DFT results

Ti4IrAu3 (P4/mmm) by MACE-MPA-0 (machine-learned potential) → second-order elastic constant C11 138.8 GPa, second-order elastic constant C12 169.2 GPa, second-order elastic constant C13 119.7 GPa, second-order elastic constant C33 159.4 GPa, second-order elastic constant C44 54.01 GPa
HgSn2 (Fm-3m, #225) by MACE-MPA-0 (machine-learned potential) → second-order elastic constant C11 36.05 GPa, second-order elastic constant C12 38.19 GPa, second-order elastic constant C44 -10.90 GPa
Au3Bi2 (P-3m1) by PET-OMAD-S (machine-learned potential) (remark: doubtful: it relaxed to a cell whose proportions differ from the given one's by over 8%) → second-order elastic constant C11 100.9 GPa, second-order elastic constant C12 94.70 GPa, second-order elastic constant C13 71.94 GPa, second-order elastic constant C33 92.65 GPa, second-order elastic constant C44 15.77 GPa
Hf2ZrTiSe8 (I-42m) by SevenNet-0 (machine-learned potential) → second-order elastic constant C11 135.8 GPa, second-order elastic constant C12 73.73 GPa, second-order elastic constant C13 66.40 GPa, second-order elastic constant C33 126.5 GPa, second-order elastic constant C44 3.52 GPa